Simulation summary

1. Ti2WMoS8 (space group Imm2, no. 44): OFR2 density of states within about 0.4 eV of the Fermi level 0.278 states/eV per atom
2. NiAg2Cu2Ir2 (space group P1, no. 1), P1 order with 68% unlike pairs: PBEsol density of states within about 0.4 eV of the Fermi level 1.108 states/eV per atom, energy relative to the Cm order with 82% unlike pairs -24.38 meV/atom
3. InSnBi (space group Fddd, no. 70): SG4 density of states within about 0.4 eV of the Fermi level 0.512 states/eV per atom
4. Pt2Ag5Au5 (space group Pmmm): MS-B86bl density of states within about 0.4 eV of the Fermi level 0.388 states/eV per atom
5. YBa2Ag3O6 (space group P4/mmm, no. 123), at 16 GPa: PBEsol density of states within about 0.4 eV of the Fermi level 0.097 states/eV per atom
6. LaY2O4 (space group Cmcm, no. 63), +1.5% biaxial strain in the (001) plane, other dimensions held: r2SCAN (remark: doubtful: the average over energy may be far from the value at the Fermi level itself, and can even change the other way) density of states within about 0.4 eV of the Fermi level 0.242 states/eV per atom
7. ordered Zr0.875Ti0.125Si (space group Cm, no. 8): r2SCAN density of states within about 0.4 eV of the Fermi level 0.299 states/eV per atom
8. Mg6Zn4CdSi (space group Cmmm, no. 65): r2SCAN (remark: doubtful) density of states within about 0.4 eV of the Fermi level 0.295 states/eV per atom
9. MoO2 (space group Pa-3), +3.6% shear strain between [001] and [110]: optB88-vdW density of states within about 0.4 eV of the Fermi level 0.498 states/eV per atom, spin polarisation near the Fermi level 21.93 %, largest spin moment on one atom 1.619 μB
10. NbW3S4Se4 (space group P-6m2, no. 187), -1% biaxial strain in the (0001) plane: rev-vdW-DF2 density of states within about 0.4 eV of the Fermi level 0.257 states/eV per atom, energy relative to the unstrained cell 3.244 meV/atom, mean in-plane stress, positive in tension -2.476 GPa
11. W3ReS8 (space group P-6m2, no. 187), +1.5% biaxial strain in the (0001) plane, other dimensions held: GFN1-xTB (tight binding) (remark: doubtful: it relaxed to a cell whose proportions differ from the given one's by over 8%) density of states within about 0.4 eV of the Fermi level 0.185 states/eV per atom, energy relative to the unstrained cell 5.247 meV/atom, mean in-plane stress, positive in tension 3.285 GPa
12. Hf2Sn2S5Se3 (space group Pm, no. 6), on the lattice of Hf2Ti2S5Se3: TM density of states within about 0.4 eV of the Fermi level 0.132 states/eV per atom
13. LiZrCoPb (space group P4/nmm, no. 129): r2SCAN density of states within about 0.4 eV of the Fermi level 0.681 states/eV per atom
14. Sc3Au2Cu (space group P-3m1, no. 164): OFR2 density of states within about 0.4 eV of the Fermi level 0.741 states/eV per atom
15. Ta3PdAu2Zn6 (space group Cmmm, no. 65): r2SCAN+rVV10 density of states within about 0.4 eV of the Fermi level 0.364 states/eV per atom
16. TiNbMo14 (space group Cmmm, no. 65), +3% uniaxial strain along [001], other dimensions held: PBEsol density of states within about 0.4 eV of the Fermi level 0.610 states/eV per atom, uniaxial stress, positive in tension 11.26 GPa